First-principles data

Q: What does RPBE + harmonic transition-state theory on rescaled r²SCAN geometries and vibrations give for diffusion of interstitial F in Ta₄N₃ (I4/mmm) (kick-out of N by F, fastest direction, nearly isotropic) (remark: not checked against measurements)?
A: The log10 diffusivity (m²/s, T = 100 °C) is -38.4, the log10 diffusivity (m²/s, T = 400 °C) is -24.1, the log10 diffusivity (m²/s, T = 800 °C) is -17.6, the apparent activation energy of the diffusion coefficient at 400 °C is 2.36 eV and the base-10 logarithm of the Arrhenius prefactor for diffusion in m²/s at 400 °C is -6.5.

Q: What does r²SCAN+rVV10 + harmonic transition-state theory on rescaled r²SCAN geometries and vibrations give for diffusion of interstitial Ar in Pt (Fm3̄m) (stable configuration: substitutional Ar on the Pt sublattice plus the ejected Pt atom) (remark: not checked against measurements; run without spin, though r2SCAN would give the crystal moments; the small cell strains the interstitial, raising its energy; the small cell strains the saddle, raising its energy; the barrier differs much at the rougher settings that chose the path; most of the impurity would be trapped at vacancies, so a measured diffusivity would be lower; reaching this path from the most stable site may cost more)?
A: The log10 diffusivity (m²/s, T = 100 °C) is -17.3, the log10 diffusivity (m²/s, T = 400 °C) is -12.9, the log10 diffusivity (m²/s, T = 800 °C) is -10.9, the apparent activation energy of the diffusion coefficient at 400 °C is 0.72 eV and the base-10 logarithm of the Arrhenius prefactor for diffusion in m²/s at 400 °C is -7.5.

Q: What does RPBE + harmonic transition-state theory on rescaled r²SCAN geometries and vibrations give for F migration by the interstitial mechanism in HfC (Fm-3m) (at rest F takes a site of C and pushes that atom out) (remark: not checked against measurements; most of the impurity would be trapped at vacancies, so a measured diffusivity would be lower; reaching this path from the most stable site may cost more)?
A: The log10 diffusivity (m²/s, T = 100 °C) is -45.2, the log10 diffusivity (m²/s, T = 400 °C) is -28.5, the log10 diffusivity (m²/s, T = 800 °C) is -20.7, the apparent activation energy of the diffusion coefficient at 400 °C is 2.78 eV and the base-10 logarithm of the Arrhenius prefactor for diffusion in m²/s at 400 °C is -7.7.

Q: What does r²SCAN+rVV10 + harmonic transition-state theory on rescaled r²SCAN geometries and vibrations give for diffusion of interstitial F in Ta₂AlC (P6₃/mmc) (direction of maximum diffusivity, which lies in the (001) plane) (remark: not checked against measurements; one saddle of the network is mostly a move of host atoms, with an assumed prefactor)?
A: The log10 diffusivity (m²/s, T = 100 °C) is -27.5, the log10 diffusivity (m²/s, T = 400 °C) is -18.1, the log10 diffusivity (m²/s, T = 800 °C) is -13.8, the apparent activation energy of the diffusion coefficient at 400 °C is 1.56 eV and the base-10 logarithm of the Arrhenius prefactor for diffusion in m²/s at 400 °C is -6.4.

Task: estimate the r²SCAN+rVV10 + harmonic transition-state theory on rescaled r²SCAN geometries and vibrations result for diffusion of interstitial N in TiSi₂ (Cmcm) (along [010], the slowest diffusion direction) (remark: not checked against measurements; an unconverged hop may be higher).
Answer: log10 diffusivity (m²/s, T = 100 °C) -25.9, log10 diffusivity (m²/s, T = 400 °C) -16.9, log10 diffusivity (m²/s, T = 800 °C) -12.8, apparent activation energy of the diffusion coefficient at 400 °C 1.49 eV and base-10 logarithm of the Arrhenius prefactor for diffusion in m²/s at 400 °C -5.8

Task: estimate the r²SCAN + harmonic transition-state theory result for diffusion of interstitial Br in PtAl₂ (Fm3̄m) (stable configuration: substitutional Br on the Pt sublattice plus the ejected Pt atom) (remark: not checked against measurements; the lowest interstitial has a host atom off its site, which may take a high barrier to reach; in the undisturbed crystal it would dissolve less, bind to vacancies much more strongly and perhaps move faster; one saddle of the network is mostly a move of host atoms, with an assumed prefactor; reaching this path from the most stable site may cost more).
Answer: log10 diffusivity (m²/s, T = 100 °C) -43.0, log10 diffusivity (m²/s, T = 400 °C) -26.7, log10 diffusivity (m²/s, T = 800 °C) -19.2, apparent activation energy of the diffusion coefficient at 400 °C 2.69 eV and base-10 logarithm of the Arrhenius prefactor for diffusion in m²/s at 400 °C -6.5

Q: What does r²SCAN+rVV10 + harmonic transition-state theory on rescaled r²SCAN geometries and vibrations give for diffusion of interstitial P in RhAl (Pm3̄m) (remark: not checked against measurements; the small cell strains the interstitial, raising its energy; the small cell strains the saddle, raising its energy; most of the impurity would be trapped at vacancies, so a measured diffusivity would be lower)?
A: The log10 diffusivity (m²/s, T = 100 °C) is -14.8, the log10 diffusivity (m²/s, T = 400 °C) is -11.3, the log10 diffusivity (m²/s, T = 800 °C) is -9.6, the apparent activation energy of the diffusion coefficient at 400 °C is 0.59 eV and the base-10 logarithm of the Arrhenius prefactor for diffusion in m²/s at 400 °C is -6.9.

Q: What does r²SCAN + harmonic transition-state theory give for an additional F atom in a-Hf₄₁Si₁₁N₄₈ (averaged over cells, tunneling neglected) (remark: not checked against measurements; a most stable site has a host atom moved to another place, and a lower one may have been missed; mostly host atoms move at a saddle, so the prefactor is poor; for H in metallic glasses such barriers are mostly above the measured ones; a learned potential made the glass; may be off by several orders of magnitude)?
A: The log₁₀[D(25 °C)/(m²/s)] is -53.9, the log₁₀[D(100 °C)/(m²/s)] is -44.5 and the log₁₀[D(400 °C)/(m²/s)] is -27.7.

Task: estimate the PBEsol + harmonic transition-state theory on rescaled r²SCAN geometries and vibrations result for diffusion of interstitial Cl in Ni₂Si (Pnma) (parallel to [010], where diffusion is fastest) (remark: not checked against measurements; the small cell strains the interstitial, raising its energy; the small cell strains the saddle, raising its energy; an unconverged hop may be higher; most of the impurity would be trapped at vacancies, so a measured diffusivity would be lower).
Answer: log10 diffusivity (m²/s, T = 100 °C) -14.6, log10 diffusivity (m²/s, T = 400 °C) -11.0, log10 diffusivity (m²/s, T = 800 °C) -9.3, apparent activation energy of the diffusion coefficient at 400 °C 0.60 eV and base-10 logarithm of the Arrhenius prefactor for diffusion in m²/s at 400 °C -6.4

Task: estimate the r²SCAN + harmonic transition-state theory result for diffusion of interstitial Cl in TaB₂ (P6/mmm) (near-isotropic diffusion, value for the slowest direction) (remark: not checked against measurements; the real crystal is probably full of vacancies, unlike this ideal one; the small cell strains the interstitial, raising its energy; the small cell strains the saddle, raising its energy; most of the impurity would be trapped at vacancies, so a measured diffusivity would be lower).
Answer: log10 diffusivity (m²/s, T = 100 °C) -19.9, log10 diffusivity (m²/s, T = 400 °C) -13.8, log10 diffusivity (m²/s, T = 800 °C) -11.1, apparent activation energy of the diffusion coefficient at 400 °C 1.01 eV and base-10 logarithm of the Arrhenius prefactor for diffusion in m²/s at 400 °C -6.2

Q: What does r²SCAN+rVV10 + harmonic transition-state theory on rescaled r²SCAN geometries and vibrations give for Br migration by the interstitial mechanism in TiAl3 (I4/mmm) (at rest Br takes a site of Al and pushes that atom out, in the slowest direction, along [001]) (remark: not checked against measurements; one saddle of the network is mostly a move of host atoms, with an assumed prefactor; most of the impurity would be trapped at vacancies, so a measured diffusivity would be lower)?
A: The log10 diffusivity (m²/s, T = 100 °C) is -25.6, the log10 diffusivity (m²/s, T = 400 °C) is -17.6, the log10 diffusivity (m²/s, T = 800 °C) is -14.0, the apparent activation energy of the diffusion coefficient at 400 °C is 1.31 eV and the base-10 logarithm of the Arrhenius prefactor for diffusion in m²/s at 400 °C is -7.8.

Q: What does r²SCAN+rVV10 + harmonic transition-state theory on rescaled r²SCAN geometries and vibrations give for F migration by the interstitial mechanism in VSi2 (P6222) (in the fastest direction, along [001]) (remark: not checked against measurements; most of the impurity would be trapped at vacancies, so a measured diffusivity would be lower; reaching this path from the most stable site may cost more)?
A: The log10 diffusivity (m²/s, T = 100 °C) is -13.8, the log10 diffusivity (m²/s, T = 400 °C) is -10.5, the log10 diffusivity (m²/s, T = 800 °C) is -8.9, the apparent activation energy of the diffusion coefficient at 400 °C is 0.55 eV and the base-10 logarithm of the Arrhenius prefactor for diffusion in m²/s at 400 °C is -6.3.

Task: estimate the RPBE + harmonic transition-state theory on rescaled r²SCAN geometries and vibrations result for diffusion of interstitial F in Ta₅N₆ (P6₃/mcm) (along the slowest direction, in the (001) plane) (remark: not checked against measurements; the real crystal is probably full of vacancies, unlike this ideal one; one saddle of the network is mostly a move of host atoms, with an assumed prefactor; most of the impurity would be trapped at vacancies, so a measured diffusivity would be lower).
Answer: log10 diffusivity (m²/s, T = 100 °C) -50.2, log10 diffusivity (m²/s, T = 400 °C) -30.9, log10 diffusivity (m²/s, T = 800 °C) -21.9, apparent activation energy of the diffusion coefficient at 400 °C 3.21 eV and base-10 logarithm of the Arrhenius prefactor for diffusion in m²/s at 400 °C -6.8

Q: What does r²SCAN+rVV10 + harmonic transition-state theory on rescaled r²SCAN geometries and vibrations give for diffusion of interstitial Ar in TiAl (P4/mmm) (along [001], the slowest diffusion direction) (remark: not checked against measurements; run without spin, though r2SCAN would give the crystal moments; most of the impurity would be trapped at vacancies, so a measured diffusivity would be lower; reaching this path from the most stable site may cost more)?
A: The log10 diffusivity (m²/s, T = 100 °C) is -23.5, the log10 diffusivity (m²/s, T = 400 °C) is -15.5, the log10 diffusivity (m²/s, T = 800 °C) is -11.9, the apparent activation energy of the diffusion coefficient at 400 °C is 1.33 eV and the base-10 logarithm of the Arrhenius prefactor for diffusion in m²/s at 400 °C is -5.6.

Q: What does r²SCAN+rVV10 + harmonic transition-state theory on rescaled r²SCAN geometries and vibrations give for diffusion of interstitial C in RuO₂ (P4₂/mnm) (parallel to [001], where diffusion is fastest) (remark: not checked against measurements; run without spin, though r2SCAN would give the crystal moments; one hop wasn't confirmed by a DFT saddle, so a barrier may be higher; most of the impurity would be trapped at vacancies, so a measured diffusivity would be lower)?
A: The log10 diffusivity (m²/s, T = 100 °C) is -20.9, the log10 diffusivity (m²/s, T = 400 °C) is -14.7, the log10 diffusivity (m²/s, T = 800 °C) is -11.9, the apparent activation energy of the diffusion coefficient at 400 °C is 1.02 eV and the base-10 logarithm of the Arrhenius prefactor for diffusion in m²/s at 400 °C is -7.1.

Q: What does RPBE + harmonic transition-state theory on rescaled r²SCAN geometries and vibrations give for diffusion of interstitial O in HfB₂ (P6/mmm) (parallel to [001], where diffusion is fastest) (remark: not checked against measurements; most of the impurity would be trapped at vacancies, so a measured diffusivity would be lower)?
A: The log10 diffusivity (m²/s, T = 100 °C) is -18.7, the log10 diffusivity (m²/s, T = 400 °C) is -13.0, the log10 diffusivity (m²/s, T = 800 °C) is -10.3, the apparent activation energy of the diffusion coefficient at 400 °C is 0.96 eV and the base-10 logarithm of the Arrhenius prefactor for diffusion in m²/s at 400 °C is -5.8.